H-transfer step from adsorbed CH2C(C)CC(CH)CH2 to the Ru(10-15) surface, CH2C(C)CC(CH)CH2* → CH2C(C)CC(CH)CH* + H*
functional: harmonic transition-state theory on rev-vdW-DF2
remark: this method missed its lab check on barriers
log10 of the rate constant of the forward reaction in s⁻¹ at 200 °C: 4.1
log10 of the rate constant of the forward reaction in s⁻¹ at 300 °C: 5.6
log10 of the rate constant of the forward reaction in s⁻¹ at 400 °C: 6.8
log10 of the reverse rate constant in s⁻¹ at 300 °C, per site at unit coverages: 7.8

reaction MoCpN(CO)* → MoN(CO)* + (Cp)* on Mo(110)
functional: harmonic transition-state theory on rev-vdW-DF2
remark: this method missed its lab check on barriers; only an estimate, as no saddle converged
log10 of the rate constant of the forward reaction in s⁻¹ at 200 °C: -1.7
log10 of the rate constant of the forward reaction in s⁻¹ at 300 °C: 0.8
log10 of the rate constant of the forward reaction in s⁻¹ at 400 °C: 2.5
log10 of the reverse rate constant in s⁻¹ at 300 °C, per site at unit coverages: 3.8